formula; space group; functional; density [g/cm³]; mean distance to the nearest neighbour [Å]; lattice constant a [Å]; lattice constant b [Å]; lattice constant c [Å]; mean distance from the Ca site to its first shell of neighbours [Å]
orthorhombic Ca₄La₄Sb₃As; Amm2; PBEsol; 5.396; 3.104; 6.426; 6.413; 17.27; 3.543